Within DFT-PBEsol, the (11-20) surface of MgCdAsCl [P3m1] (4.4 Å film) is found to have an electron affinity of 4.11 eV.
a (010)-oriented Ag₃In₂BiO₆ surface [C2/m] (10.2-Å-thick slab) was studied in PBEsol0, where its electron affinity equals 2.77 eV.
The (100) surface of θ-Al2O3 [C2/m] (11.5 Å film) was studied in PBE+D3(BJ), where its electron affinity equals 2.62 eV. In the lab, Al2O3 (amorphous) shows an electron affinity of 3 eV.
Within DFT-PBEsol, a (11-20) film of CsBiF6 (about 8 Å thick) is found to have an electron affinity of 6.21 eV.
Within PBEsol+D3(BJ), a freestanding sheet of Al₂SeS [P6₃mc] (N = 2 layers) (remark: doubtful) is found to have an electron affinity of 4.30 eV.
Within HSE06@PBE, the (010) surface of GeZrO4 [Cmmm] (10.0 Å film) is found to have an electron affinity of 5.58 eV.
Within DFT-r2SCAN, a (112̄0)-oriented wurtzite aluminum nitride surface (7.8-Å-thick slab) is found to have an electron affinity of 2.68 eV. In experiments on AlN (P63mc), the electron affinity is 1.9 eV.
Within rSCAN, a (001)-oriented B1 lead selenide surface (12.5-Å-thick slab) is found to have an electron affinity of 3.35 eV. When PbSe (Fm-3m) is measured, the electron affinity is 4.2 eV.